DFT results

CoFe2 [#65]; LDA; magnetic moment 2.19 μB/atom
Mo4CoNb [#65]; r2SCAN+rVV10; magnetic moment 0.39 μB/atom